* five-coordinate site of α-AlF3(01-12), ligand transfer F* + HCl → Cl* + HF, which hands Cl to a top Al atom (originally bonded to 5 F), 1.92 nm² cell: r2SCAN+rVV10 ZPVE correction to the adsorption energy before reaction 0.06 eV
* GeO2(110) (rutile) with a fluorinated surface of 5.6 terminal and 5.6 bridging F per square nanometre, etch step *GeF + HF(g) → *GeF-F + H (on 1 O) (HF splitting its H-F bond), 1.07 nm² cell: r2SCAN+rVV10 (remark: sensitive to the slab's thickness) change in zero-point energy upon adsorption, before reaction 0.06 eV
* pristine Rh(111) surface, reaction WF6 → WF5* + F* (dissociative adsorption), 0.99 nm² cell: r2SCAN+rVV10 (remark: r2SCAN+rVV10's magnetism here may be an artefact) change in zero-point energy on adsorption, before reaction -0.01 eV, zero-point energy correction to the reaction energy from the separated reactants to the product -0.04 eV
* (101)-oriented alpha-cristobalite SiO2 with a silanol number of 4.9 OH/nm2 (all single silanols), reaction La-O-H* + ZnEt2 → La-O-ZnEt* + C2H6 (next cycle's ligand exchange; following O-H* + LaCp3 → O-La(C5H5)2* + CpH and then O-La(C5H5)2* + H2O → O-La(C5H5)(OH)* + CpH and then O-La(C5H5)(OH)* + H2O → O-La(OH)2* + CpH; the grafted La is bonded to two O and two OH of the surface), 1.63 nm² cell: r2SCAN+rVV10 (remark: includes a rearrangement of the surface; other bonds change too; the starting surface has a lower form) ZPE contribution to the adsorption energy of the intact reactant 0.07 eV
* hydroxylated rutile SnO2(110) with 4.7 terminal OH and 4.7 bridging OH per nm², reaction O-H* + Sn(hmds)2 → O-Sn(hmds)* + SiMe3(NHSiMe3) (first ligand exchange; hmds = bis(trimethylsilyl)amido), 1.29 nm² cell: r2SCAN+rVV10 (remark: sensitive to the slab's thickness) change in zero-point energy on adsorption, before reaction -0.01 eV
* F-terminated wurtzite ZnO(10-10) with 11.9 F/nm², ligand transfer F* + SiF3Cl → Cl* + SiF4, which hands Cl to a top Zn atom (originally bonded to 4 F and 1 O), 1.34 nm² cell: r2SCAN+rVV10 (remark: the surface is metastable, as it has a lower form) ZPVE correction to the adsorption energy before reaction 0.06 eV
* (0001)-oriented β-Si3N4 covered by NH2 and NH species at respective areal densities of 6.0 and 6.0 per nm², etch step (*N)2(*NH)SnF + HCl(g) → (*N)2SnClF···*NH2 (HCl adding across the Sn-N back bond (to *NH); Sn in place of the reacting Si atom), 1.50 nm² cell: r2SCAN+rVV10 (remark: a lower adsorbed state, with the proton already passed, may exist) change in zero-point energy upon adsorption, before reaction 0.01 eV
* unmodified (-111) face of monoclinic-phase ZrO2, ligand transfer O* + PCl3 → O-PCl2* + Cl*, which hands Cl to a top Zr atom (originally bonded to 6 O), 1.33 nm² cell: r2SCAN+rVV10 ZPVE correction to the adsorption energy before reaction 0.02 eV
* clean (11-20) surface of InN, reaction Al(CH3)3(g) → Al(CH3)2* + CH3* (dissociative adsorption; Al(CH3)2 goes to the N atom and CH3 to the In atom) at two bonded surface atoms (bare In and bare N), 1.40 nm² cell: r2SCAN+rVV10 change in zero-point energy on adsorption, before reaction 0.09 eV, zero-point energy correction to the reaction energy from the separated reactants to the product 0.06 eV
* clean ZnS(110) in the B3 (zinc-blende) structure, etch step *ZnBr + HBr(g) → *ZnBr-Br + H (on 1 S), where Br is shared with Zn (HBr splitting its H-Br bond; once the site has reacted with 1 HBr), 1.22 nm² cell: r2SCAN+rVV10 ZPVE correction to the adsorption energy before reaction 0.01 eV, zero-point energy correction to the reaction energy, from separated reactants to product 0.09 eV
* clean (111) surface of silicon in its 2×2 adatom reconstruction, reaction PH2C(CH3)3(g) → PH2* + C(CH3)3* (dissociative adsorption; PH2 goes to the Si rest atom and C(CH3)3 to the Si adatom) at an adatom and the nearest rest atom (bare Si and bare Si), 1.54 nm² cell: r2SCAN+rVV10 (remark: the surface has already gained unpaired spins) change in zero-point energy on adsorption, before reaction 0.04 eV
* AlN(0001) with F:Al(top) = 3:4, etch step *AlF + HF(g) → *AlF-F + H (on 1 N) (HF splitting its H-F bond), at a site with one Al that starts bonded to F at 1.67, N at 1.91, N at 1.93 and N at 1.93 Å, 1.00 nm² cell: r2SCAN+rVV10 (remark: the polar slab has an unscreened field) change in zero-point energy upon adsorption, before reaction 0.07 eV, ZPE correction to the reaction energy (separated reactants → product) 0.12 eV